Compound & Space group & Case & Theory & Result \\
\hline
NiHgAl$_{4}$ & R$\bar{3}$m, no. 166 & (11$\bar{2}$0) slab, d$_{slab}$ = 8.3 Å & PBEsol & average distance from each atom to its closest neighbor 2.417 Å; extent of the slab's atomic coordinates along the surface normal 6.628 Å; minimum distance between any two atoms 2.347 Å \\
Sc$_{2}$GaN$_{3}$ & Cmc2$_{1}$, no. 36 & (1 0 0) slab, d$_{slab}$ = 10.7 Å & r²SCAN & average distance from each atom to its closest neighbor 2.003 Å; extent of the slab's atomic coordinates along the surface normal 8.782 Å; minimum distance between any two atoms 1.952 Å \\
2H-SnS$_{2}$ & P$\bar{3}$m1, no. 164 & isolated sheet, 3 ML & PBE+D3(BJ) & average distance from each atom to its closest neighbor 2.585 Å; thickness t measured between outermost atomic centres 14.61 Å; mean layer spacing 5.822 Å \\
chalcopyrite AgInSe$_{2}$ & I$\bar{4}$2d, no. 122 & (1 1 0) slab, d$_{slab}$ = 4.3 Å & r²SCAN & average distance from each atom to its closest neighbor 2.541 Å; extent of the slab's atomic coordinates along the surface normal 3.199 Å; minimum distance between any two atoms 2.536 Å \\
α-WB & I4$_{1}$/amd, no. 141 & (1 1 0) slab, d$_{slab}$ = 5.6 Å & PBE & average distance from each atom to its closest neighbor 2.075 Å; extent of the slab's atomic coordinates along the surface normal 4.495 Å; minimum distance between any two atoms 1.823 Å \\
TaN & - & (11$\bar{2}$0) surface slab, ≈10 Å thick, Ta → Nb substitution at the outermost Ta sites & PBE & average distance from each atom to its closest neighbor 2.175 Å; thickness t measured between outermost atomic centres 8.688 Å; minimum distance d$_{min}$ from a substitution site to any atom in the rest of the slab 2.073 Å \\
Ta$_{2}$O$_{5}$ & Cmmm, no. 65 & (0 1 0) slab, d$_{slab}$ = 13.0 Å & PBEsol & average distance from each atom to its closest neighbor 1.930 Å; extent of the slab's atomic coordinates along the surface normal 11.01 Å; minimum distance between any two atoms 1.881 Å \\
Si$_{3}$CGe$_{2}$ & I$\bar{4}$m2, no. 119 & (1 0 0) slab, d$_{slab}$ = 3.6 Å & LDA & average distance from each atom to its closest neighbor 2.067 Å; extent of the slab's atomic coordinates along the surface normal 5.827 Å; minimum distance between any two atoms 1.795 Å \\
vacancy-ordered double perovskite Cs$_{2}$SnI$_{6}$ & - & (1 1 1) slab, d$_{slab}$ = 13.3 Å & PBEsol & average distance from each atom to its closest neighbor 3.113 Å; extent of the slab's atomic coordinates along the surface normal 9.980 Å; minimum distance between any two atoms 2.858 Å \\
FeSi-type OsSi & P213 & (001) surface, 9.6 Å film & r²SCAN & average distance from each atom to its closest neighbor 2.370 Å; extent of the slab's atomic coordinates along the surface normal 8.271 Å; minimum distance between any two atoms 2.292 Å \\
ThCr2Si2-type BaCo$_{2}$As$_{2}$ & - & (1 0 1) slab, d$_{slab}$ = 3.8 Å & PBE & average distance from each atom to its closest neighbor 2.474 Å; extent of the slab's atomic coordinates along the surface normal 2.782 Å; minimum distance between any two atoms 2.269 Å \\
ordered Hf$_{0.5}$Ti$_{0.5}$Ge$_{0.5}$Si$_{1.5}$ & - & (100) surface slab, ca. 9 Å thick, in the ordered crystal's own setting, outermost Ge sites occupied by Pt & PBEsol & average distance from each atom to its closest neighbor 2.538 Å; thickness t measured between outermost atomic centres 6.708 Å; minimum distance d$_{min}$ from a substitution site to any atom in the rest of the slab 2.539 Å \\